Simulation summary

GeSb2SeTe3, free-standing 2D crystal, uniaxial ε = +0.5% along the shortest lattice translation by PBEsol → mean NN distance 2.912 Å, z_max − z_min of the atomic positions 10.61 Å, shortest Te–neighbor distance in the first coordination shell 2.780 Å, longest Te–neighbour distance in the first coordination sphere 3.177 Å, transverse in-plane strain ε_trans -0.131 %
barium sulfite [#11] by PBEsol → density 4.537 g/cm3, mean NN distance 1.785 Å, unit-cell parameter a 4.616 Å, cell length b 5.456 Å, cell parameter along the c axis 6.574 Å, β (conventional cell) 106.0 deg [measured: density 4.44 g/cm³ (monoclinic, 298 K)]
PbSb2O6-type strontium metaantimonate [#162], (0001) biaxial strain, ε = +1.5% by PBE → lowest zone-center optical phonon frequency (negative if imaginary) 115.2 cm-1, ε_∞ (isotropic average) 3.530
Pb3Ge3WO12 [R3] by PET-OMat-S (machine-learned potential) → lowest zone-center optical phonon frequency (negative if imaginary) 54.14 cm-1